Formula  Symmetry  System  Theory  Remark  Result
otherwise hydrogen-covered diamond (110) surface  -  reaction PH2* → PH* + H* (decomposition of an adsorbed fragment; the group's H moves to a surface C atom that is bonded to its site) at two bonded surface atoms (C-PH2 and bare C), 1.07 nm² cell  transition-state theory on HSE06-D3(BJ)//r²SCAN+rVV10  r2SCAN+rVV10 missed its lab check on barriers  barrier-crossing rate constant at 700 °C expressed as log10(k/s⁻¹) 9.4; barrier-crossing rate constant at 900 °C expressed as log10(k/s⁻¹) 10.0; barrier-crossing rate constant at 1100 °C expressed as log10(k/s⁻¹) 10.5
Si(100) 2×1 with both atoms of every dimer bearing one F  -  etch step (*Ge)(*Si)SiF2 + F(g) → (*Ge)SiF3 + *Si• (F• breaking the Si-Si back bond; once the site has reacted with 1 F2; Ge in place of one of the site's Si neighbours), 1.18 nm² cell  HSE06-D3(BJ)//r²SCAN+rVV10 with a ωB97M-V cluster correction  not checked against measurements; the path was followed in a higher electronic state  reaction energy relative to the separated reactants -3.98 eV
amorphous In-Ga-Zn oxide (In:Ga:Zn = 1:1:4)  -  O atom (bonded to 4 Zn; 3.00 Å from the defect) at an O vacancy with one H 3.4 Å away (charge -1; as H on metal; the missing O was bonded to 1 Ga and 2 Zn; the metals nearest to the vacant site are Zn at 1.6 Å, Zn at 1.7 Å, Zn at 2.1 Å, Zn at 2.2 Å and Zn at 3.3 Å)  r2SCAN meta-GGA  not checked against measurements; a learned potential made the glass; it may ionize in a larger cell; metals trap two of the electrons, and in HSE06 such forms are almost never as stable as charge +1; includes a lasting rearrangement of the glass; without the cell's charged background, about 0.2 eV higher per unit of positive charge; with the core hole its sign may differ  O 1s binding energy shift without final-state effects, relative to the O average in the defect-free film -0.07 eV; initial-state O 1s core-level binding energy shift relative to the same atom in the defect-free structure -0.07 eV
hydroxylated (-111) surface of monoclinic HfO2 with 2.3 terminal OH/nm² and 2.3 bridging OH/nm²  -  band of the bend of OH bonded to two Hf (the higher in wavenumber of 2 such; one mode per cell) at the reacting site after the step O-H* + MoF6 → O-MoF5* + HF, 1.3 nm² cell  DFT (PBEsol)  not checked against measurements; other bonds also changed, which the equation doesn't show; the product may have lower forms; rough, from few k-points  IR band intensity per simulation cell (sum over both field directions parallel to the surface) 94 km/mol
tetragonal P4mm BaTiO3(001) ferroelectric capacitor with Pt(001) electrodes under short-circuit boundary conditions  -  17 cation planes thick, ending in BaO, fcc Pt strained to fit the film, abrupt single-domain model, with Ca in place of all the outermost cations at its top interface, polarized away from the top interface, reached by spontaneous reversal from the opposite polarity  TASK on r²SCAN+rVV10 geometries  not checked against measurements  shift of the top interface's electron barrier from the stoichiometric interface's (with the stoichiometric capacitor polarized the opposite way) -0.14 eV
amorphous In-Ga-Zn oxide (In:Ga:Zn = 2:1:3)  -  Ga atom (bonded to 4 O; 2.76 Å from the defect) at interstitial H (charge +1; as a hydroxyl; nearest metals Zn at 2.6 Å, Ga at 2.8 Å, In at 2.8 Å, In at 2.8 Å and Ga at 2.9 Å)  LAK on r²SCAN geometries  such values missed their lab check; a learned potential made the glass; includes a lasting rearrangement of the glass  ⁷¹Ga quadrupolar coupling constant C_Q -12.9 MHz
α-cristobalite SiO2(101) surface with 4.9 single silanol groups/nm²  -  reaction O-AlMe(OiPr)* + NH3 → O-AlMe(NH2)* + iPrOH (co-reactant's ligand exchange; following O-H* + AlMe2(OiPr) → O-AlMe(OiPr)* + CH4; the grafted Al is bonded to one O and one OH of the surface), 1.63 nm² cell  r²SCAN+rVV10  not checked against measurements  overall reaction energy at the most favourable site found (isolated reactants → isolated products) 0.82 eV; E(adsorbed products before desorption) − E(separated reactants) -0.25 eV
Ru-site In in amorphous Ru50Zr50  -  mean over sites  RPBE on r²SCAN geometries  not checked against measurements; a learned potential made the glass  substitutional formation energy referenced to bulk In and bulk Ru 0.43 eV
interstitial hydrogen in amorphous indium aluminum oxide (In:Al = 2:1)  -  mean over sites  r2SCAN meta-GGA  a learned potential made the glass; not checked against measurements; the RPA puts such levels lower in energy; some of its traps are shallow in r2SCAN, and may ionise in a larger cell  transition level (+1/−1) below Ec -0.69 eV; (+1/-1) charge transition level below the conduction band minimum, after any downhill hop in each charge state -0.68 eV
vacant O site with 2 N occupying 2 adjacent O sites, near the amorphous Al2O3/amorphous InGaZnO4 interface  -  0.4 Å into the amorphous Al2O3 from interface 2  HSE06 hybrid DFT  one site in one model; involves a charge at which two N have bonded as N2 or its anion  total spin magnetization in charge state +5 1 Bohr magnetons; Hirshfeld spin population of the most spin-polarized atom, N, charge state +5 0.41 Bohr magnetons
SiO2 on polar 4H-SiC surfaces  -  O atom (bonded to 3 Si at 1.74 to 1.81 Å; 4.7 Å from the defect's centre; 5.6 Å into the amorphous SiO2 from the interface at the C face (000-1) of 4H-SiC) at an O vacancy (charge +2; 2.5 Å into the amorphous SiO2 from the interface at the C face (000-1) of 4H-SiC) in a stack  HSE06 ΔSCF  atoms' shifts narrowly missed their lab check; one small model of the interface; atoms move off their sites; not converged with the cell's size  XPS binding-energy shift of O 1s from the same atom's defect-free value 3.04 eV
IrSi (iridium monosilicide)  Pnma, #62  F_i, another low site, F next to 1 Si, 1.07 Å from the nearest ideal Si site  r2SCAN meta-GGA  -  net Bader charge of fluorine -0.88 e; volume of the F atom's Bader basin 8.8 Å^3
methyl-terminated OSG (SiCOH) with Me/Si = 1.0 (Si22C22O33H66 cell)  -  reaction Si-O + CH3OH → Si-OCH3 + H-O of one molecule with one Si-O bond, mean over 3 typical bonds  rev-vdW-DF2 on r²SCAN+rVV10 geometries  barely checked against measurements; the glass is a bond-switching model; probably about 0.2 eV too low, to judge by coupled cluster on molecules  transition-state energy relative to the gas-phase molecule and pristine glass 1.45 eV; E_act with respect to the molecule's most favorable state next to the bond 1.83 eV
added chlorine atom in amorphous Ti37Al27C36  -  in one cell, at the most stable site, with nearby atoms Al 2.30, Ti 2.41, Ti 2.57, Ti 2.71 Å away, without zero-point energy  PBEsol on rescaled r²SCAN geometries  not checked against measurements; the glass itself settled at a site, which makes this unsure; a most stable site has a host atom moved to another place, and a lower one may have been missed; a learned potential made the glass  ΔE_sol per atom from Cl2(g) at the lowest-energy site -1.11 eV
HfF4(100)  -  reaction Hf(tfac)3* + F* → Hf vacancy + HfF(tfac)3(g) (tfac = trifluoroacetylacetonate) at a top Hf atom (originally bonded to 6 F), 1.52 nm² cell  ωB97M-V//r²SCAN+rVV10  not checked against measurements; a state may be metastable; crowded by its periodic images  ΔE_des of the etch product 4.46 eV
second intermediate in the aqueous cleavage of the Si-Si bond of SiHF-Si on an edge of a ten-atom cage cut from silicon and capped with H, as on a (100) face (a cluster model of silicon) by water (helped by NH3)  -  3 further explicit waters, etchant at 1 mol/L, associative path; at this point: with the bond broken and a new group on the center  ωB97M-V/SMD//B3LYP-D4  -  partial charge on the central Si from IAO population analysis 1.29 e; IAO atomic charge on the departing Si atom -0.38 e; Si–O Wiberg index for the newly created bond 0.77